Q: What does r2SCAN+rVV10 give for the (101) surface of ZnCl2 [I-42d]?
A: The semilocal ionisation potential IP = E_vac − E_V is 8.89 eV and the χ (semilocal DFT) is 4.38 eV.

Task: estimate the r2SCAN+rVV10 result for PbZrSi₂O₈(100) [Pmma] (against: GaN).
Answer: semilocal ionisation potential IP = E_vac − E_V 8.18 eV and χ (semilocal DFT) 6.28 eV

Task: estimate the r2SCAN+rVV10 result for a (112̄0) slab of rosiaite (PbSb₂O₆).
Answer: semilocal ionisation potential IP = E_vac − E_V 6.89 eV and χ (semilocal DFT) 4.24 eV

Q: What does r2SCAN+rVV10 give for pyrochlore In₂Ge₂O₇(210)?
A: The semilocal ionisation potential IP = E_vac − E_V is 7.27 eV and the χ (semilocal DFT) is 5.17 eV.

Task: estimate the r2SCAN+rVV10 result for Cu₃Al₂Se₄Br(001) [I4̄m2].
Answer: semilocal ionisation potential IP = E_vac − E_V 4.88 eV and χ (semilocal DFT) 3.72 eV

Task: estimate the r2SCAN+rVV10 result for PbMgGe₂Cl₁₄(0001) [P3̄1c] (against: Si).
Answer: semilocal ionisation potential IP = E_vac − E_V 8.35 eV and χ (semilocal DFT) 6.28 eV

Task: estimate the r2SCAN+rVV10 result for the (111) surface of YInF6 [Amm2] (against: GaAs).
Answer: semilocal ionisation potential IP = E_vac − E_V 9.99 eV and χ (semilocal DFT) 5.01 eV

Task: estimate the r2SCAN+rVV10 result for LiTl₃Cl₆(110) [Fm3̄m].
Answer: semilocal ionisation potential IP = E_vac − E_V 7.76 eV and χ (semilocal DFT) 5.62 eV

Task: estimate the r2SCAN+rVV10 result for AgRhO₂(101̄0) [P6₃/mmc] (against: TiO2).
Answer: semilocal ionisation potential IP = E_vac − E_V 5.16 eV and χ (semilocal DFT) 4.29 eV

Task: estimate the r2SCAN+rVV10 result for SnCl₂F₂(001) [I4/mmm].
Answer: semilocal ionisation potential IP = E_vac − E_V 8.46 eV and χ (semilocal DFT) 5.44 eV

Q: What does r²SCAN give for TlScO₂(101̄1) [R3̄m]?
A: The semilocal ionisation potential IP = E_vac − E_V is 4.68 eV and the χ (semilocal DFT) is 3.59 eV.

Q: What does r2SCAN+rVV10 give for BeGa₂Se₄(001) [P4̄2m]?
A: The semilocal ionisation potential IP = E_vac − E_V is 6.49 eV and the χ (semilocal DFT) is 4.64 eV.

Q: What does r2SCAN+rVV10 give for TlBF₄(001) [Pnma]?
A: The semilocal ionisation potential IP = E_vac − E_V is 8.05 eV and the χ (semilocal DFT) is 2.08 eV.

Task: estimate the r2SCAN+rVV10 result for ZnTiF₆(011̄2) [R3̄].
Answer: semilocal ionisation potential IP = E_vac − E_V 9.93 eV and χ (semilocal DFT) 5.38 eV

Q: What does r2SCAN+rVV10 give for TlAlI₄(101̄) [P2₁/m]?
A: The semilocal ionisation potential IP = E_vac − E_V is 6.38 eV and the χ (semilocal DFT) is 3.21 eV.

Task: estimate the r2SCAN+rVV10 result for the (01-12) surface of ZnNiF6 [R-3].
Answer: semilocal ionisation potential IP = E_vac − E_V 10.20 eV and χ (semilocal DFT) 8.30 eV